DFT results

## TaCoAl (P-62m, hexagonal)
mBEEF results
remark: doubtful: it includes the strain energy of another functional's geometry
ΔHf: -0.36 eV per atom

## Sr4Cu4Bi3Sb (Imm2)
HSE06 results
ΔHf: -0.73 eV per atom

## beta-K2SO4-type Ba2SiO4
SCAN results
remark: doubtful: it includes the strain energy of another functional's geometry
ΔHf: -3.34 eV per atom
experimental value: formation enthalpy = -2284.9 kJ/mol (298 K)

## La2Sc3 (R-3m, rhombohedral)
HSE06 results
remark: doubtful: it includes the strain energy of another functional's geometry
ΔHf: 0.11 eV per atom

## BaIr2Sn2 (P4/nmm)
rev-vdW-DF2 results
remark: doubtful: it includes the strain energy of another functional's geometry
ΔHf: -0.45 eV per atom

## MgCd2Y3PtCu2 (Amm2, orthorhombic)
rSCAN results
remark: doubtful: it includes the strain energy of another functional's geometry
ΔHf: -0.50 eV per atom

## Ba2ZnAl (R3m)
HSE06 results
remark: doubtful: it includes the strain energy of another functional's geometry
ΔHf: -0.17 eV per atom

## Sn3S4Se2 (C2/m)
SevenNet-l3i5+D3(BJ) (machine-learned potential) results
ΔHf: -0.48 eV per atom

## YMn2Ge2 (I4/mmm, tetragonal)
r2SCAN results
remark: doubtful
ΔHf: -0.59 eV per atom

## BaRh2Si2 (P21/c)
HSE06 results
remark: doubtful: it includes the strain energy of another functional's geometry
ΔHf: -1.05 eV per atom

## FrCuO (Cmcm, orthorhombic)
LDA results
remark: doubtful: it includes the strain energy of another functional's geometry
ΔHf: -1.06 eV per atom

## Y3Zn2Ag (P-3m1, trigonal)
r2SCAN results
ΔHf: -0.38 eV per atom

## Hf3Ru2NiGa2Al (Amm2, orthorhombic)
r2SCAN results
ΔHf: -0.69 eV per atom

## BaCa3Sn2Sb4 (C2, monoclinic)
r2SCAN results
remark: doubtful: it includes the strain energy of another functional's geometry
ΔHf: -0.78 eV per atom

## CaIn2As2O7 (R32, rhombohedral)
PBEsol results
ΔHf: -1.65 eV per atom

## Al5NP4 (Imm2, orthorhombic)
PBEsol results
ΔHf: -0.64 eV per atom

## Sc2Pd2Sn (R-3m, rhombohedral)
r2SCAN+SOC results
ΔHf: -0.87 eV per atom

## CaTlSCl (R3m, rhombohedral), sheet, 1 layer
rev-vdW-DF2 results
ΔHf: -1.65 eV per atom

## Fr2SnI4 (I4/mmm, tetragonal)
r2SCAN results
ΔHf: -1.37 eV per atom

## VMoCu10 (C2/m, monoclinic)
LDA results
remark: doubtful: it includes the strain energy of another functional's geometry
ΔHf: 0.24 eV per atom

## Ir4Pt5 (I4/mmm, tetragonal)
r2SCAN+SOC results
remark: doubtful: it includes the strain energy of another functional's geometry
ΔHf: 0.08 eV per atom

## Mn8Os2SiGe (C2/m, monoclinic)
SevenNet-0 (machine-learned potential) results
ΔHf: -0.11 eV per atom

## CsRbMnI6 (F-43m, cubic)
PET-OMat-S (machine-learned potential) results
ΔHf: -1.00 eV per atom

## GaSO3H (P-1)
PBEsol results
ΔHf: -1.12 eV per atom

## CaPb4Te5 (I4/m, tetragonal)
r2SCAN results
ΔHf: -0.79 eV per atom

## Co2Zr2TiGe4 (Cm, monoclinic)
PET-OMat-S (machine-learned potential) results
ΔHf: -0.59 eV per atom

## VCrMoMn3 (I4/mmm)
SevenNet-l3i5 (machine-learned potential) results
ΔHf: -0.17 eV per atom

## ZnHf2O5 (Cmcm)
r2SCAN results
ΔHf: -3.28 eV per atom

## SmTl3 (Pm-3m, cubic)
r2SCAN results
ΔHf: -0.35 eV per atom
experimental value: formation enthalpy = -37.91 kcal/mol (AuCu3 type, 298 K, DTA)

## SbSeCl (C2/m, monoclinic)
LDA results
remark: doubtful: it includes the strain energy of another functional's geometry
ΔHf: -0.58 eV per atom

## Al3InB4Sb6As2 (Cm, monoclinic)
r2SCAN+rVV10 results
ΔHf: 0.17 eV per atom

## CsRbAg2Br6 (I-4m2, tetragonal)
r2SCAN+D3(BJ) results
remark: doubtful: it includes the strain energy of another functional's geometry
ΔHf: -1.24 eV per atom